Within r²SCAN+rVV10, a slab of Pca2_1 Hf$_{0.5}$Zr$_{0.5}$O$_2$(111) in contact on both sides with the (111) surface of short-circuited silver electrodes (6 cation planes thick, ordered alloy, fcc Ag strained to fit the film, abrupt single-domain model, polarization counted from cubic fluorite, at the interface that the polarization points toward) (remark: not checked against measurements; the electrode is strained by up to 6.6%; an electrode reconstructed) is found to have a 2D density of O(film)···Ag(electrode) close contacts of 2.2 per nm², a min. contact length (film O to electrode Ag) of 2.30 Å, an average length of interfacial contacts between O atoms of the film and Ag atoms of the electrode of 2.30 Å, a 2D density of Zr(film)···Ag(electrode) close contacts of 4.4 per nm², a min. contact length (film Zr to electrode Ag) of 3.09 Å and an average length of interfacial contacts between Zr atoms of the film and Ag atoms of the electrode of 3.46 Å.
Within r²SCAN on r²SCAN+rVV10 geometries, an interstitial O at the 180° domain wall on (010) in polar orthorhombic (Pca21) HfO2 (tetragonal motif maintained across the boundary, polar layers not offset, defect with charge -2 at (0, 0, 0.5) in the paraelectric parent cell, 53 Å² of boundary per defect) (remark: not checked against measurements; the defect partly reverses its neighbours; the defect changes its form as the wall passes; a layer can be half reversed, so the wall's places are only nominal; the extra O can hold its layer partly reversed; the wall slides freely from some places; uncorrected for its images' field, which can attract the wall) is found to have a defect–domain-wall binding energy (positive = attractive) of 0.131 eV.
the reaction Si3H8* + I* → SiH3SiH2SiH2* + HI* on Si-terminated TaSi2(10-12) was studied in optB88-vdW//rev-vdW-DF2 (remark: not checked against measurements; the surface itself rearranges), where its reaction energy for separately adsorbed reactants and products equals 0.78 eV.
An inhibitor layer of pyridine (bound by pyridine + H* → C5H6N*) on amorphous TiO$_2$ surface with an OH density of 4.1 nm⁻² (simulation cell cross-section 1.46 nm²) was studied in ωB97M-V//r²SCAN+rVV10 (remark: r2SCAN+rVV10 missed its lab check on layers' densities and losses; one more molecule would fit; one patch of a glass that a learned potential made), where its number of molecules per unit area at saturation (until sites run out or further molecules gain over 0.5 eV less than the first) equals 1.4 molecules per nm².
F replacing O (F$_\text{O}$) in monoclinic ZrO$_2$ (P2$_1$/c) (charge-state-specific ground-state geometry) was studied in HSEsol (remark: not checked against measurements), where its defect relaxation volume in charge state +1 at E$_F$ = E$_{VBM}$ equals -1.0 Å3, its Ω$_{rel}$ for q = +1 with E$_F$ at the conduction-band minimum equals 0.1 Å3, its change in formation energy per unit tensile biaxial strain in the (001) plane for charge state +1 with the Fermi level at the valence band maximum equals 14 meV/% and its strain derivative of the defect formation energy under uniaxial tension along [100], charge state +1, Fermi level at the VBM equals 36 meV/%.
Within DFT (r2SCAN), Zn at the Σ9 (114)[1-10] symmetric tilt grain boundary in bcc Mo (substituting for Mo 1.9 Å from the boundary plane, one solute atom per 0.84 nm²) (remark: this method missed its lab check) is found to have an energy change on moving the solute from a substitutional site in bulk Mo to the segregation site of -0.18 eV.
Within LAK with a full core hole on r²SCAN geometries, an O atom (of a hydroxyl; neighbours Ga at 1.84 Å (which has 4 O), In at 2.12 Å (5 O); H at 1.042 Å; 1.04 Å from the defect) at interstitial H (charge +1; as a hydroxyl; nearest metals Ga at 2.3 Å, In at 2.7 Å, In at 2.8 Å, Ga at 2.8 Å and In at 3.0 Å) in amorphous InGaZnO$_4$ (a-InGaZnO$_4$) (spectrum broadened by 1 eV, photon energies calibrated using the experimental ZnO peak) (remark: not checked against measurements; a learned potential made the glass) is found to have an O K-edge XANES peak height (absolute cross section, peak 1 of 2) of 0.88 Mb and an O K-edge XAS peak cross-section (peak 2 of 2) of 1.47 Mb.
Within hybrid DFT (HSE06), an O atom (bonded to 1 Si at 1.61 Å and 2 Hf at 2.26 to 2.29 Å; 4.7 Å from the defect's centre; 0.2 Å into the monoclinic HfO2 from the interface) at an O vacancy with 2 La in place of 2 Hf beside it (charge 0; 0.9 Å into the monoclinic HfO2 from the interface) in a stack of interface model of monoclinic HfO$_2$(001) on a-SiO$_2$ (remark: one small model of the interface; includes a wider rearrangement of the stack) is found to have a net charge on O from ground-state IAO population analysis of -0.89 e.
An ordered alloy with Y substituting for 1 of 8 Al atoms in AlN (P6$_3$mc) (wurtzite, charge-neutral Al$_7$YN$_8$ supercell, space group P3m1) was studied in DFT (r2SCAN), where its average cell edge a reduced to the host unit cell equals 3.199 Å, its average c-axis length normalized to the host unit cell equals 5.073 Å and its ΔV per Y atom vs. the undoped host equals 13.7 Å3.
The reaction Si2H6 → SiH2(SiH3)* + H* (opening one of the surface's Si-O bonds) on dried amorphous SiO2, with strained, exposed Si and 1.4 free OH per nm² (1.45 nm² cell) was studied in r²SCAN+rVV10 (remark: one patch of a glass that a learned potential made; the slab has a lower form), where its Si-O distance of the bond formed in the reaction, in the product geometry equals 1.66 Å and its H-Si distance of the bond formed in the reaction, in the product geometry equals 1.45 Å.
An Al atom (in AlHO; bonded to O, and to 3 O of the surface) of the adsorbed product of the step (O)2AlMe* + H2O → (O)2Al(OH)* + CH4 (earlier: AlMe3 monomer binds at O-H and loses Me as CH4, then the grafted group loses Me as CH4 to another O-H) on hydroxylated α-Al$_2$O$_3$ (0001) facet with bridge-bonded OH at a surface concentration of 15.3/nm² (at a coverage of 0.73/nm²) was studied in HSE06 ΔSCF on r²SCAN+rVV10 geometries (remark: its lab check passed, but had no case like this; its calibration, in a metal, may not carry over; the product may have lower forms), where its Al 2p3/2 core ionization energy (relative to the vacuum level of the surface with no adsorbate, calibrated using one experimental peak) equals 77.74 eV.
I overlayer of adatoms on Si-terminated NiSi$_2$(111) (cell cross-section 1.15 nm^2) was studied in r²SCAN+rVV10//rev-vdW-DF2 (remark: not checked against measurements), where its mean formation energy per adsorbate at 0.9 per nm², against I2(g) equals -1.54 eV, its mean formation energy per adsorbate at 1.7 per nm², against I2(g) equals -1.55 eV, its mean formation energy per adsorbate at 2.6 per nm², against I2(g) equals -1.52 eV, its mean formation energy per adsorbate at 3.5 per nm², against I2(g) equals -1.46 eV, its mean formation energy per adsorbate at 4.3 per nm², against I2(g) equals -1.41 eV and its mean formation energy per adsorbate at 5.2 per nm², against I2(g) equals -1.36 eV.
Within r²SCAN ΔSCF, an O atom (neighbours Ga at 1.81 Å (which has 4 O), Ga at 1.81 Å (4 O); 2.89 Å from the defect) at an O vacancy (charge 0; the missing O was bonded to 3 Ga; nearest metals Ga at 1.4 Å, Ga at 1.5 Å, Ga at 2.3 Å, Ga at 3.2 Å and Ga at 3.6 Å) in amorphous Ga2O3 (remark: not checked against measurements; a learned potential made the glass) is found to have a XPS chemical shift ΔE$_b$ of the O 1s level relative to its mean in the defect-free film of -0.80 eV.
wurtzite Al$_{0.83}$Sc$_{0.17}$N doped with 12.5% Y on the cation sites (σ = 0, monodomain, single SQS configuration, Al$_{34}$Sc$_8$Y$_6$N$_{48}$) was studied in DFT-LDA (remark: the same calculation in r2SCAN+rVV10 missed its lab check), where its piezoelectric modulus d$_{33}$ equals 22.3 pm/V, its piezoelectric modulus d$_{31}$ equals -8.5 pm/V, its piezoelectric modulus d$_{15}$ equals -3.6 pm/V and its piezoelectric strain coefficient d33,f of a laterally clamped film, along c equals 11.77 pm/V.
Within transition-state theory on optB88-vdW//r²SCAN+rVV10 (no better than guessing on published processes), the initial uptake of MoCl5 after the inhibitor aniline (100 Pa; a layer with a one-molecule gap in each cell wherever it stays) on bare Mo(110) versus bare amorphous Al2O3 (partial pressure of the precursor: 10 Pa) (remark: r2SCAN+rVV10 missed its lab check on sticking probabilities; first steps on ideal surfaces, not a film's selectivity; one patch of a glass that a learned potential made; this approach missed its lab check on selectivity; uptake on Mo(110) may be too high; uptake on bare Al2O3 may be too high) is found to have a log10 of the uptake rate on Mo(110) over that on bare Al2O3 (250 °C) of 0.0, a log10 of the uptake rate on Mo(110) over that on bare Al2O3 (400 °C) of 0.0 and a log10 of the uptake rate on Mo(110) over that on bare Al2O3 (550 °C) of 0.3.
H$_2$O/Ir(111) was studied in rev-vdW-DF2 (remark: this method missed its lab check on binding energies), where its harmonic-oscillator adsorption free energy at 10 Pa, 200 °C equals 0.54 eV, its harmonic-oscillator adsorption free energy at 10 Pa, 300 °C equals 0.75 eV and its harmonic-oscillator adsorption free energy at 10 Pa, 400 °C equals 0.95 eV.